Calculated properties

A neutral Al-on-Au antisite defect in AlAgAu$_{2}$ (space group No. 123) (32-atom host supercell, chemical potentials taken from the elemental phases) was studied in PBEsol, where its formation enthalpy equals 0.32 eV.
Within HSE06, O substituting for N (site 4 of 5) in Ti6Cr2C3N5 (space group P1) (1 in 10) (remark: doubtful: it includes the strain energy of another functional's geometry) is found to have a substitutional energy of -1.55 eV.
Within PBEsol, CaCo2Si2N (space group I4/mmm) is found to have a compression modulus of 156 GPa.
The (010) surface of PbSnSTe (space group Cm) (6.4 Å film) was studied in PBEsol, where its electron affinity (EA) equals 4.02 eV.